According to r²SCAN+D3(BJ)-ATM, V3S5Se (P3m1) (on the lattice of Mo3S5Se) has a magnetic moment of 0.33 μB/atom.

At the BEEF-vdW level, Fe3GaZn2 (P6/mmm) (remark: not the ground state) shows a magnetic moment of 0.00 μB/atom.

At the DFT (PBEsol) level, IrWO5 (I4mm) (remark: doubtful) shows a magnetic moment of 0.29 μB/atom.

According to BEEF-vdW, K2MoOF5 (I4mm) has a magnetic moment of 0.11 μB/atom.